compound & theory & remark & result \\
\hline
the reaction SiO* → O* + Si* on Si-terminated tetragonal MoSi2(112) & RPBE//rev-vdW-DF2 & the surface itself rearranges & forward barrier Ea,fwd, referenced to the adsorbed reactant 0.95 eV \\
Se(SiH3)⁻ + SiH3⁺ ion-pair channel of gas-phase Se(SiH3)2 under electron impact & CCSD(T)//ωB97X-D3(BJ) & not checked against measurements & 0 K thermochemical threshold energy 8.67 eV \\